Computed values

When interstitial nitrogen at the metastable variant of the coincidence interface of θ-phase CuAl₂(001) with Al termination and TaN(0001) with the WC structure and Ta termination (one impurity atom per 1.08 nm², near-coincidence match of 3:15 surface cells, in-plane rotation 15°, misfit accommodated by straining TaN 0.1% and -3.7%) is calculated with PBEsol (remark: not checked against measurements; an idealized interface, with no sites tried inside the TaN; the clean interface may be only metastable; it's nearly two separate defects in one place; may depend strongly on the coverage), the E_seg at the most stable site, relative to a bulk CuAl₂ interstitial site (negative = bound) is -0.55 eV.